At the WC level, Cs2AgRhF6 in Fm-3m shows an effective mass of electrons of 0.95 m_0.